Simulation summary

CsHf2(PO4)3 [R-3c] | r2SCAN+SOC | valence spin splitting: 0.00 meV | valence spin splitting coefficient α: 0.00 eV Å | conduction spin splitting: 0.00 meV | conduction spin splitting coefficient α: 0.00 eV Å